Crystal & Symmetry & Functional & Shear modulus μ [GPa] & Elastic modulus (E) [GPa] \\
\hline
Ag$_{2}$MgSnSe$_{4}$ & I$\bar{4}$2m, tetragonal & r²SCAN+rVV10 & 12 & 33 \\
Ba$_{2}$BiCoO$_{6}$ & I4/mmm, tetragonal & r²SCAN+U & 75 & 187 \\